Simulation summary

Ba₂IF₃ (P3̄m1, No. 164) was studied in r2SCAN, where its DOS effective mass m_d* of the conduction band equals 0.79 mₑ, its N_c at room temperature equals 1.8e+19 cm⁻³, its CB1–CB2 separation equals 0.41 eV, its m_h equals 2.0 mₑ, its hole DOS effective mass equals 5.4 mₑ and its VB effective density of states at room temperature equals 3.1e+20 cm⁻³.
Ba₃Te₂S (Immm, No. 71) was studied in r2SCAN+rVV10, where its DOS effective mass m_d* of the conduction band equals 0.90 mₑ, its N_c at room temperature equals 2.1e+19 cm⁻³, its CB1–CB2 separation equals 0.34 eV, its m_h equals 0.63 mₑ, its hole DOS effective mass equals 0.73 mₑ and its VB effective density of states at room temperature equals 1.6e+19 cm⁻³.
Within r2SCAN+rVV10, CaTlRb₂Cl₅ (P4/mmm, No. 123) is found to have a DOS effective mass m_d* of the conduction band of 2.1 mₑ, a N_c at room temperature of 7.7e+19 cm⁻³, a CB1–CB2 separation of 1.26 eV, a m_h of 1.2 mₑ, a hole DOS effective mass of 1.8 mₑ and a VB effective density of states at room temperature of 6e+19 cm⁻³.
magnesium dihydride (MgH₂) (Pbca, No. 61) was studied in r2SCAN, where its DOS effective mass m_d* of the conduction band equals 0.66 mₑ, its N_c at room temperature equals 1.3e+19 cm⁻³, its CB1–CB2 separation equals 0.43 eV, its m_h equals 0.73 mₑ, its hole DOS effective mass equals 1.3 mₑ and its VB effective density of states at room temperature equals 3.6e+19 cm⁻³.
Within r2SCAN, Zn₂DyGdAs₂O₂ (P4mm, No. 99) is found to have a DOS effective mass m_d* of the conduction band of 0.59 mₑ, a N_c at room temperature of 1.1e+19 cm⁻³, an energy separation to the next conduction band of the same spin of 0.01 eV, a m_h of 0.40 mₑ, a hole DOS effective mass of 2.5 mₑ and a VB effective density of states at room temperature of 1e+20 cm⁻³.
Within r2SCAN+U+rVV10, MnCaRbBr₅ (C2/c, No. 15) is found to have a DOS effective mass m_d* of the conduction band of 0.97 mₑ, a N_c at room temperature of 2.4e+19 cm⁻³, an energy separation to the next conduction band of the same spin of 0.03 eV, a m_h of 4.0 mₑ, a hole DOS effective mass of 3.6 mₑ and a VB effective density of states at room temperature of 1.7e+20 cm⁻³.
Within r2SCAN+rVV10, ZnMgSe₂ (I4̄2d, No. 122) is found to have a DOS effective mass m_d* of the conduction band of 0.18 mₑ, a N_c at room temperature of 1.9e+18 cm⁻³, a CB1–CB2 separation of 0.82 eV, a m_h of 0.94 mₑ, a hole DOS effective mass of 2.5 mₑ and a VB effective density of states at room temperature of 9.7e+19 cm⁻³.
Ge₃TeSe₂ (P2₁/m, No. 11) was studied in r2SCAN+rVV10, where its DOS effective mass m_d* of the conduction band equals 0.49 mₑ, its N_c at room temperature equals 8.6e+18 cm⁻³, its CB1–CB2 separation equals 0.31 eV, its m_h equals 0.67 mₑ, its hole DOS effective mass equals 1.0 mₑ and its VB effective density of states at room temperature equals 2.5e+19 cm⁻³.
AgBaPoF (P4/nmm, No. 129) was studied in r2SCAN+rVV10, where its DOS effective mass m_d* of the conduction band equals 0.22 mₑ, its N_c at room temperature equals 2.6e+18 cm⁻³, its CB1–CB2 separation equals 0.80 eV, its m_h equals 0.59 mₑ, its hole DOS effective mass equals 2.4 mₑ and its VB effective density of states at room temperature equals 9.1e+19 cm⁻³.
Ag3PdF6 (P21/c) was studied in r2SCAN, where its DOS effective mass m_d* of the conduction band equals 3.3 mₑ, its N_c at room temperature equals 1.5e+20 cm⁻³, its energy separation to the next conduction band of the same spin equals 0.00 eV, its energy separation to the opposite-spin conduction band minimum equals 0.37 eV, its m_h equals 1.9 mₑ and its hole DOS effective mass equals 1.2 mₑ.
Within r2SCAN, MoSmO₄Br (P1̄, No. 2) is found to have a DOS effective mass m_d* of the conduction band of 1.4 mₑ, a N_c at room temperature of 4.2e+19 cm⁻³, a CB1–CB2 separation of 0.30 eV, a m_h of 1.4 mₑ, a hole DOS effective mass of 5.7 mₑ and a VB effective density of states at room temperature of 3.4e+20 cm⁻³.
Within r2SCAN, AlGaF₆ (R3̄, No. 148) is found to have a DOS effective mass m_d* of the conduction band of 0.58 mₑ, a N_c at room temperature of 1.1e+19 cm⁻³, a m_h of 7.7 mₑ, a hole DOS effective mass of 16 mₑ, a VB effective density of states at room temperature of 1.6e+21 cm⁻³ and a VB1–VB2 splitting of 0.00 eV.
Within r2SCAN+U, Ca₂MgCr₂O₈·2H₂O (P1̄, No. 2) is found to have a DOS effective mass m_d* of the conduction band of 8.1 mₑ, a N_c at room temperature of 5.8e+20 cm⁻³, an energy separation to the next conduction band of the same spin of 0.08 eV, an energy separation to the opposite-spin conduction band minimum of 0.85 eV, a m_h of 7.5 mₑ and a hole DOS effective mass of 6.4 mₑ.
MgAg₂Rb₃F₉ (P3̄m1, No. 164) was studied in r2SCAN, where its DOS effective mass m_d* of the conduction band equals 2.4 mₑ, its N_c at room temperature equals 9.3e+19 cm⁻³, its energy separation to the next conduction band of the same spin equals 0.00 eV, its m_h equals 1.9 mₑ, its hole DOS effective mass equals 2.5 mₑ and its VB effective density of states at room temperature equals 9.6e+19 cm⁻³.
RbNaSnO3 (C2/c) was studied in r2SCAN, where its DOS effective mass m_d* of the conduction band equals 0.40 mₑ, its N_c at room temperature equals 6.4e+18 cm⁻³, its CB1–CB2 separation equals 3.06 eV, its m_h equals 4.1 mₑ, its hole DOS effective mass equals 10 mₑ and its VB effective density of states at room temperature equals 7.9e+20 cm⁻³.
Within r2SCAN, monoclinic lutetium(III) oxide is found to have a DOS effective mass m_d* of the conduction band of 1.0 mₑ, a N_c at room temperature of 2.6e+19 cm⁻³, a CB1–CB2 separation of 0.59 eV, a m_h of 2.9 mₑ, a hole DOS effective mass of 4.8 mₑ and a VB effective density of states at room temperature of 2.6e+20 cm⁻³.
Within r2SCAN, PbNaFr₂F₆ (Fm3̄m, No. 225) is found to have a DOS effective mass m_d* of the conduction band of 2.4 mₑ, a N_c at room temperature of 9.3e+19 cm⁻³, a m_h of 6.6 mₑ, a hole DOS effective mass of 6.3 mₑ, a VB effective density of states at room temperature of 4e+20 cm⁻³ and a VB1–VB2 splitting in the spin channel of the VBM of 2.64 eV.
WBaTeO₅F₂ (P2₁/c, No. 14) was studied in r2SCAN, where its DOS effective mass m_d* of the conduction band equals 5.2 mₑ, its N_c at room temperature equals 3e+20 cm⁻³, its CB1–CB2 separation equals 0.00 eV, its m_h equals 2.5 mₑ, its hole DOS effective mass equals 2.9 mₑ and its VB effective density of states at room temperature equals 1.2e+20 cm⁻³.
Within r2SCAN+rVV10, Hg₂BaK₂Se₄ (C2/m, No. 12) is found to have a DOS effective mass m_d* of the conduction band of 0.22 mₑ, a N_c at room temperature of 2.5e+18 cm⁻³, a CB1–CB2 separation of 0.66 eV, a m_h of 1.1 mₑ, a hole DOS effective mass of 3.3 mₑ and a VB effective density of states at room temperature of 1.5e+20 cm⁻³.
Within r2SCAN, LiCa4F10 (C2/m) is found to have a DOS effective mass m_d* of the conduction band of 4.2 mₑ, a N_c at room temperature of 2.2e+20 cm⁻³, a m_h of 3.4 mₑ, a hole DOS effective mass of 4.4 mₑ, a VB effective density of states at room temperature of 2.3e+20 cm⁻³ and a VB1–VB2 splitting in the spin channel of the VBM of 0.00 eV.
Sn₂NaRbAs₂ (P3m1, No. 156) was studied in r2SCAN+rVV10, where its DOS effective mass m_d* of the conduction band equals 0.51 mₑ, its N_c at room temperature equals 9.2e+18 cm⁻³, its CB1–CB2 separation equals 0.68 eV, its m_h equals 0.36 mₑ, its hole DOS effective mass equals 1.2 mₑ and its VB effective density of states at room temperature equals 3.3e+19 cm⁻³.
WZnSrBaO₆ (F4̄3m, No. 216) was studied in r2SCAN, where its DOS effective mass m_d* of the conduction band equals 4.0 mₑ, its N_c at room temperature equals 2e+20 cm⁻³, its CB1–CB2 separation equals 0.57 eV, its m_h equals 0.88 mₑ, its hole DOS effective mass equals 10 mₑ and its VB effective density of states at room temperature equals 8e+20 cm⁻³.
VCuCs₂Cl₆ (P3̄m1, No. 164) was studied in r2SCAN+U+rVV10, where its DOS effective mass m_d* of the conduction band equals 1.3 mₑ, its N_c at room temperature equals 3.8e+19 cm⁻³, its energy separation to the next conduction band of the same spin equals 1.79 eV, its energy separation to the opposite-spin conduction band minimum equals 1.46 eV, its m_h equals 19 mₑ and its hole DOS effective mass equals 14 mₑ.
Within r2SCAN, Pt₄CaP₆ (C2/c, No. 15) is found to have a DOS effective mass m_d* of the conduction band of 0.62 mₑ, a N_c at room temperature of 1.2e+19 cm⁻³, a CB1–CB2 separation of 0.95 eV, a m_h of 0.42 mₑ, a hole DOS effective mass of 1.2 mₑ and a VB effective density of states at room temperature of 3.3e+19 cm⁻³.
Within r2SCAN, Ga₄SrRaO₈ (Imm2, No. 44) is found to have a DOS effective mass m_d* of the conduction band of 0.35 mₑ, a N_c at room temperature of 5.2e+18 cm⁻³, a CB1–CB2 separation of 3.21 eV, a m_h of 4.4 mₑ, a hole DOS effective mass of 7.1 mₑ and a VB effective density of states at room temperature of 4.8e+20 cm⁻³.
NaClO₂·3H₂O (P1̄, No. 2) was studied in r2SCAN+rVV10, where its DOS effective mass m_d* of the conduction band equals 4.2 mₑ, its N_c at room temperature equals 2.2e+20 cm⁻³, its CB1–CB2 separation equals 0.10 eV, its m_h equals 7.8 mₑ, its hole DOS effective mass equals 7.8 mₑ and its VB effective density of states at room temperature equals 5.4e+20 cm⁻³.
Within r2SCAN, Ir₂ZrHfSb₂ (Pm, No. 6) is found to have a DOS effective mass m_d* of the conduction band of 0.57 mₑ, a N_c at room temperature of 1.1e+19 cm⁻³, a CB1–CB2 separation of 0.01 eV, a m_h of 0.56 mₑ, a hole DOS effective mass of 1.9 mₑ and a VB effective density of states at room temperature of 6.6e+19 cm⁻³.
VKP₂O₇ (P2₁/c, No. 14) was studied in r2SCAN+U, where its DOS effective mass m_d* of the conduction band equals 6.3 mₑ, its N_c at room temperature equals 3.9e+20 cm⁻³, its energy separation to the next conduction band of the same spin equals 0.00 eV, its energy separation to the opposite-spin conduction band minimum equals 1.28 eV, its m_h equals 40 mₑ and its hole DOS effective mass equals 13 mₑ.
HgPbBr₂ (R3̄m, No. 166) was studied in r2SCAN+rVV10, where its DOS effective mass m_d* of the conduction band equals 0.39 mₑ, its N_c at room temperature equals 6e+18 cm⁻³, its CB1–CB2 separation equals 1.62 eV, its m_h equals 0.70 mₑ, its hole DOS effective mass equals 1.5 mₑ and its VB effective density of states at room temperature equals 4.7e+19 cm⁻³.
Zn₃NaF₇ (C2/c, No. 15) was studied in r2SCAN, where its DOS effective mass m_d* of the conduction band equals 0.51 mₑ, its N_c at room temperature equals 9.2e+18 cm⁻³, its CB1–CB2 separation equals 2.87 eV, its m_h equals 1.8 mₑ, its hole DOS effective mass equals 2.1 mₑ and its VB effective density of states at room temperature equals 7.6e+19 cm⁻³.
TcCsH₂Br₈ (P1̄, No. 2) was studied in r2SCAN+rVV10, where its DOS effective mass m_d* of the conduction band equals 3.4 mₑ, its N_c at room temperature equals 1.6e+20 cm⁻³, its energy separation to the next conduction band of the same spin equals 1.16 eV, its m_h equals 4.1 mₑ, its hole DOS effective mass equals 4.7 mₑ and its VB effective density of states at room temperature equals 2.5e+20 cm⁻³.
Within r2SCAN, benitoite-type SnBaSi₃O₉ is found to have a DOS effective mass m_d* of the conduction band of 0.52 mₑ, a N_c at room temperature of 9.4e+18 cm⁻³, a CB1–CB2 separation of 1.45 eV, a m_h of 3.4 mₑ, a hole DOS effective mass of 7.6 mₑ and a VB effective density of states at room temperature of 5.3e+20 cm⁻³.